{"compound": "monoclinic MgMn₆O₁₂", "space_group": "Cc, #9", "method": "r2SCAN+U", "B/G": 1.58, "P-wave velocity V_P [km s⁻¹]": 7.12, "shear-wave speed c_s [km s⁻¹]": 4.17, "mean sound speed [km s⁻¹]": 4.63, "T_D [K]": 632, "minimum lattice thermal conductivity [W/(m K)]": 1.8}
{"compound": "orthorhombic CoO₄S", "space_group": "Pnma, #62", "method": "r2SCAN+U", "B/G": 1.88, "P-wave velocity V_P [km s⁻¹]": 6.19, "shear-wave speed c_s [km s⁻¹]": 3.45, "mean sound speed [km s⁻¹]": 3.84, "T_D [K]": 508, "minimum lattice thermal conductivity [W/(m K)]": 1.4}